Q: What does r2SCAN with independent particles and rev-vdW-DF2's gap give for alpha-titanium nitride bromide?
A: The electronic permittivity by independent particles is 9.11 and the spread of the onset of absorption between polarisations is 1.58 eV.

Q: What does PBEsol, Reuss's bound at 300 K give for Th3P4-type Th3Sb4?
A: The Reuss bulk modulus at 300 K by PBEsol is 83.9 GPa.

Task: estimate the r2SCAN result for HgBa (Pm-3m, cubic).
Answer: volume 36.1 Å³ per atom

Task: estimate the phonons at Γ and the response to a field (r2SCAN) result for gamma-tritin tetranitride.
Answer: static permittivity, as AMSET was given it 15.4 and polar phonon's effective energy 78 meV

Task: estimate the r2SCAN result for YKI3 (P6_322, hexagonal).
Answer: net moment 0.00 μB per atom

Task: estimate the r2SCAN+rVV10 result for Mn2SnS4 (Cmmm).
Answer: energy of formation -0.85 eV per atom

Q: What does r2SCAN, averaged at 300 K give for Ga2SrAs2O7 (R32, rhombohedral)?
A: The mean hole mass is 4.54 mₑ.

Task: estimate the HSE06 result for BaSr4Au2O8 (I4/mmm).
Answer: calculated least direct gap 3.02 eV